- CrMoB8 in C2/m: r2SCAN+rVV10 DOS near EF (about ±0.2 eV) 0.095 states/eV per atom
- ordered Ta0.5Nb0.5Ru in P4/mmm, +1.6% biaxial strain in the (001) plane, other dimensions held: optB88-vdW DOS near EF (about ±0.2 eV) 0.962 states/eV per atom, average Fermi velocity 3.546 10⁵ m/s, average of the two in-plane principal stresses (tension taken as positive) 8.055 GPa
- Al6AgCo in P-6m2: DFT-PBE DOS near EF (about ±0.2 eV) 0.498 states/eV per atom
- IrLaSi3 in I4mm, -0.75% biaxial strain in the (110) plane: AM05 DOS near EF (about ±0.2 eV) 0.323 states/eV per atom, strain energy Es 1.608 meV/atom, average of the two in-plane principal stresses (tension taken as positive) -1.892 GPa
- MoZrCN in R3m: DFT (LDA) DOS near EF (about ±0.2 eV) 0.356 states/eV per atom, average Fermi velocity 5.109 10⁵ m/s, GH 175.8 GPa, polycrystalline Young's modulus (Hill) 443.6 GPa, stiffness matrix element C11 546.6 GPa, stiffness matrix element C12 195.2 GPa
- VTaN2 in P-3m1: DFT (LDA) DOS near EF (about ±0.2 eV) 0.419 states/eV per atom, average Fermi velocity 2.917 10⁵ m/s, GH 230.9 GPa, polycrystalline Young's modulus (Hill) 572.3 GPa, stiffness matrix element C11 569.0 GPa, stiffness matrix element C12 256.6 GPa
- TaTiSr2O6 in P4/mmm, +4.5% shear strain between [110] and [001]: SCAN DOS near EF (about ±0.2 eV) 0.203 states/eV per atom
- Pd2SrSi2 in I4/mmm: DFT-PBEsol DOS near EF (about ±0.2 eV) 0.572 states/eV per atom
- WTaS4, two-dimensional structure, +3% biaxial strain in its plane: DFT (r2SCAN) DOS near EF (about ±0.2 eV) 0.339 states/eV per atom
- CuMgO2 in P-6m2, -1% biaxial strain in the (0001) plane: DFT (r2SCAN) DOS near EF (about ±0.2 eV) 0.438 states/eV per atom, average Fermi velocity 2.992 10⁵ m/s, average of the two in-plane principal stresses (tension taken as positive) -2.365 GPa
- ZnCdMg2O4 in P4mm: DFT (r2SCAN) DOS near EF (about ±0.2 eV) 0.021 states/eV per atom
- MoVTaSi6 in P2, +2.4% biaxial strain in the (001) plane: DFT-PBEsol DOS near EF (about ±0.2 eV) 0.457 states/eV per atom